DFT results

crystal	system	functional	remark	initial-state Zn 1s binding-energy shift (relative to its element's mean in the defect-free film) [eV]	initial-state Zn 1s binding-energy shift (relative to the same atom without the defect) [eV]
amorphous In-Zn oxide (In:Zn = 1:3)	Zn atom (bonded to 4 O; to 5 O without the defect; 2.92 Å from the defect) at interstitial H (charge -1; as H on metal; nearest metals Zn at 1.6 Å, Zn at 1.7 Å, Zn at 2.6 Å, Zn at 2.6 Å and Zn at 2.8 Å)	r2SCAN	not checked against measurements; a learned potential made the glass; usually not the lowest form at this charge; includes a lasting rearrangement of the glass; without the cell's charged background, about 0.2 eV higher per unit of positive charge; with the core hole its sign may differ	-0.07	0.14
reduced-density amorphous InGaZnO4 (ρ = 5.24 g cm⁻³)	Zn atom (neighbours O at 1.86 and 1.99 Å; H at 1.63 and 1.87 Å; nearest metal Zn at 2.84 Å; 1.63 Å from the defect) at an O vacancy holding two H (charge 0; as two H on metals; the missing O was bonded to 2 Ga and 1 Zn; nearest metals Zn at 1.7 Å, Ga at 2.0 Å, Ga at 2.7 Å, Zn at 2.8 Å and Zn at 3.5 Å)	r2SCAN	not checked against measurements; a learned potential made the glass; includes a lasting rearrangement of the glass; with the core hole its sign may differ	1.14	1.26
amorphous ternary oxide containing gallium and zinc in a mole ratio of 1 to 2	Zn atom (neighbours O at 1.93, 1.96 and 2.11 Å; H at 1.71 Å; nearest metal Zn at 2.84 Å; 1.71 Å from the defect) at an O vacancy holding one H (charge +1; as H on metal; the missing O was bonded to 4 Zn; nearest metals Zn at 1.8 Å, Zn at 2.0 Å, Zn at 2.5 Å, Zn at 3.0 Å and Ga at 3.0 Å)	r2SCAN	not checked against measurements; a learned potential made the glass; without the cell's charged background, about 0.2 eV higher per unit of positive charge; with the core hole its sign may differ	0.56	0.55
a-InGaZnO (In:Ga:Zn = 1:3:2)	Zn atom (bonded to 4 O; 3.70 Å from the defect) at interstitial H (charge +1; as a hydroxyl; nearest metals Ga at 2.3 Å, Zn at 2.7 Å, In at 2.7 Å, Ga at 2.9 Å and In at 2.9 Å)	r2SCAN	not checked against measurements; a learned potential made the glass; without the cell's charged background, about 0.2 eV higher per unit of positive charge; with the core hole its sign may differ	0.52	-0.02
a-InGaZnO (In:Ga:Zn = 1:3:6)	Zn atom (bonded to 4 O; 3.23 Å from the defect) at interstitial H (charge -1; as a hydroxyl; nearest metals Zn at 2.4 Å, Ga at 2.4 Å, Zn at 2.6 Å, Ga at 2.9 Å and Zn at 3.2 Å)	r2SCAN	not checked against measurements; a learned potential made the glass; it may ionize in a larger cell; metals trap two of the electrons, and in HSE06 such forms are almost never as stable as charge +1; without the cell's charged background, about 0.2 eV higher per unit of positive charge; with the core hole its sign may differ	-0.09	-0.21
amorphous ternary oxide containing gallium and zinc in a mole ratio of 1 to 5	Zn atom (bonded to 4 O; 2.57 Å from the defect) at interstitial H (charge +1; as a hydroxyl; nearest metals Ga at 2.3 Å, Zn at 2.6 Å, Ga at 2.7 Å, Zn at 2.9 Å and Zn at 3.1 Å)	r2SCAN	not checked against measurements; a learned potential made the glass; without the cell's charged background, about 0.2 eV higher per unit of positive charge; with the core hole its sign may differ	0.12	0.28
a-InGaZnO (In:Ga:Zn = 1:1:2)	Zn atom (bonded to 4 O; 3.64 Å from the defect) at an O vacancy holding one H (charge +1; as H on metal; the missing O was bonded to 2 Ga and 1 Zn; nearest metals Ga at 1.7 Å, Ga at 1.9 Å, Zn at 2.0 Å, In at 3.2 Å and Zn at 3.4 Å)	r2SCAN	not checked against measurements; a learned potential made the glass; without the cell's charged background, about 0.2 eV higher per unit of positive charge; with the core hole its sign may differ	-0.04	0.07
a-InGaZnO (In:Ga:Zn = 5:1:3)	Zn atom (bonded to 4 O; 3.10 Å from the defect) at interstitial H (charge -1; as a hydroxyl; nearest metals Zn at 2.4 Å, In at 2.5 Å, In at 2.6 Å, In at 2.9 Å and In at 3.1 Å)	r2SCAN	not checked against measurements; a learned potential made the glass; it may ionize in a larger cell; metals trap two of the electrons, and in HSE06 such forms are almost never as stable as charge +1; includes a lasting rearrangement of the glass; without the cell's charged background, about 0.2 eV higher per unit of positive charge; with the core hole its sign may differ	0.13	-0.06
a-InGaZnO (In:Ga:Zn = 2:1:2)	Zn atom (bonded to 4 O; 3.50 Å from the defect) at an O vacancy holding one H (charge +1; as H on metal; the missing O was bonded to 2 In and 2 Zn; nearest metals Zn at 1.8 Å, Zn at 1.9 Å, In at 2.2 Å, In at 2.6 Å and Ga at 3.4 Å)	r2SCAN	not checked against measurements; a learned potential made the glass; without the cell's charged background, about 0.2 eV higher per unit of positive charge; with the core hole its sign may differ	-0.11	-0.07
a-InGaZnO (In:Ga:Zn = 3:1:1)	Zn atom (bonded to 4 O; to 5 O without the defect; 2.43 Å from the defect) at an O vacancy (charge 0; the missing O was bonded to 1 In and 3 Zn; nearest metals In at 1.2 Å, Zn at 2.0 Å, Zn at 2.4 Å, Zn at 2.8 Å and Zn at 3.3 Å)	r2SCAN	not checked against measurements; a learned potential made the glass; with the core hole its sign may differ	0.06	0.02
a-InGaZnO (In:Ga:Zn = 2:1:1)	Zn atom (bonded to 4 O; 2.82 Å from the defect) at interstitial H (charge -1; as a hydroxyl; nearest metals Ga at 2.3 Å, Zn at 2.5 Å, In at 2.7 Å, In at 2.8 Å and Zn at 2.8 Å)	r2SCAN	not checked against measurements; a learned potential made the glass; it may ionize in a larger cell; metals trap two of the electrons, and in HSE06 such forms are almost never as stable as charge +1; includes a lasting rearrangement of the glass; without the cell's charged background, about 0.2 eV higher per unit of positive charge; with the core hole its sign may differ	0.15	0.11
a-InGaZnO (In:Ga:Zn = 5:1:6)	Zn atom (bonded to 4 O; 3.81 Å from the defect) at an O vacancy (charge +2; the missing O was bonded to 1 In, 1 Ga and 2 Zn; nearest metals Zn at 2.0 Å, Ga at 2.1 Å, In at 2.3 Å, Zn at 2.8 Å and Zn at 3.0 Å)	r2SCAN	not checked against measurements; a learned potential made the glass; without the cell's charged background, about 0.2 eV higher per unit of positive charge; with the core hole its sign may differ	0.07	0.19
a-InGaZnO (In:Ga:Zn = 1:1:4)	Zn atom (bonded to 4 O; 3.28 Å from the defect) at an O vacancy (charge 0; the missing O was bonded to 1 In, 1 Ga and 1 Zn; nearest metals In at 1.9 Å, Zn at 2.0 Å, Ga at 2.0 Å, Zn at 3.2 Å and Zn at 3.3 Å)	r2SCAN	not checked against measurements; a learned potential made the glass; it may ionize in a larger cell; with the core hole its sign may differ	0.10	0.08
a-InGaZnO (In:Ga:Zn = 4:2:3)	Zn atom (bonded to 4 O; to 5 O without the defect; 3.29 Å from the defect) at interstitial H (charge -1; as H on metal; nearest metals Zn at 1.7 Å, In at 2.0 Å, Zn at 2.4 Å, Ga at 3.2 Å and In at 3.2 Å)	r2SCAN	not checked against measurements; a learned potential made the glass; usually not the lowest form at this charge; without the cell's charged background, about 0.2 eV higher per unit of positive charge; with the core hole its sign may differ	-0.33	-0.12
a-InGaZnO (In:Ga:Zn = 4:1:1)	Zn atom (bonded to 5 O; 3.15 Å from the defect) at interstitial H (charge -1; as a hydroxyl; nearest metals Ga at 2.5 Å, Zn at 2.7 Å, In at 2.7 Å, Zn at 3.1 Å and In at 3.2 Å)	r2SCAN	not checked against measurements; a learned potential made the glass; it may ionize in a larger cell; metals trap two of the electrons, and in HSE06 such forms are almost never as stable as charge +1; without the cell's charged background, about 0.2 eV higher per unit of positive charge; with the core hole its sign may differ	0.27	-0.02
amorphous In-Zn oxide (In:Zn = 1:5)	Zn atom (bonded to 4 O; 3.73 Å from the defect) at an O vacancy holding one H (charge -1; as H on metal; the missing O was bonded to 4 Zn; nearest metals Zn at 1.8 Å, Zn at 1.9 Å, Zn at 2.1 Å, Zn at 2.7 Å and Zn at 3.1 Å)	r2SCAN	not checked against measurements; a learned potential made the glass; it may ionize in a larger cell; metals trap two of the electrons, and in HSE06 such forms are almost never as stable as charge +1; without the cell's charged background, about 0.2 eV higher per unit of positive charge; with the core hole its sign may differ	0.39	0.10